Computed values

anatase TiO2 in I41/amd, F on O's site next to Mg on Ti's site, charge 0, spin 1/2, about C2v symmetry, nucleus: Ti with 6 O at 1.84 to 2.07 Å, 2.07 Å from the atom with the most spin, mean of 2 alike by r²SCAN on HSE06 geometries (remark: this charge is never the stable one) → C$_{Q}$(⁴⁷Ti) 15.9 MHz, Voronoi spin population of the atom -0.025 electrons
bixbyite In$_{2}$O$_{3}$ in No. 206, titanium–magnesium complex (Ti$_\text{In}$–Mg$_\text{In}$), charge +1, spin 1/2, on the In site with 6 O at a mean 2.18 Å and the In site with 6 O at a mean 2.19 Å, about C1 symmetry, nucleus: Ti with 6 O at 1.93 to 2.06 Å, part of the defect, 1.93 Å from the atom with the most spin by r²SCAN on HSE06 geometries (remark: not checked against measurements; a lower, rearranged state exists) → C$_{Q}$(⁴⁷Ti) -16.0 MHz
orthorhombic HfO$_{2}$ in No. 29, titanium–magnesium complex (Ti$_\text{Hf}$–Mg$_\text{Hf}$), charge -1, spin 1/2, about C1 symmetry, nucleus: Ti with 7 O at 1.78 to 2.52 Å, part of the defect, 3.53 Å from the atom with the most spin by DD-PBE0 on HSE06 geometries (remark: not checked against measurements; this charge is never the stable one; the electron may be partly the host's own; the sign means little, as η is near 1) → C$_{Q}$(⁴⁷Ti) -36.6 MHz
tetragonal SrTiO3 in I4/mcm, Tc on Ti's site, charge -1, spin 1, about C2h symmetry, nucleus: Ti with 6 O at 1.92 to 1.99 Å, 3.9 Å from the atom with the most spin, mean of 2 alike by HSE (remark: not checked against measurements; some of the distortion may be the host's own; the sign means little, as η is near 1) → C$_{Q}$(⁴⁷Ti) 2.60 MHz, electric field gradient asymmetry parameter 0.93